Formula	Symmetry	System	Functional	Calculated VBM–CBM gap [eV]
ScZr5	Cm, no. 8	at 0.5 GPa	r²SCAN	0.00